Computed values

Formula; Space group; Case; Method; Remark; Top optical phonon [cm-1]
rhombohedral AlGa2S6Sc; R3; -; LDA; without LO-TO splitting; 380
monoclinic AsLiSe2; C2/m; -; PET-OMAD-S (machine-learned potential); without LO-TO splitting; 266
monoclinic Pt3S4Se4Sn; P2/m; -; rVV10; without LO-TO splitting; 310
rhombohedral BiNaO2; R-3m; -; MACE-MPA-0 (machine-learned potential); without LO-TO splitting; 457
GeSi2; P-3m1; +1.2% uniaxial strain along [1-100]; GFN1-xTB (tight binding); without LO-TO splitting; 431
tetragonal AlIrRuTi; P4mm; -; PET-MAD-S 1.6 (machine-learned potential); without LO-TO splitting; 422
monoclinic ordered Ge0.5Si2.5N4; Pm; under biaxial strain of -3.6% in the (100) plane, other dimensions fixed; PBEsol; without LO-TO splitting; 1126
tetragonal CaCu2P2; I4/mmm; at the lattice parameters of CaPd2P2; PBEsol; without LO-TO splitting; 352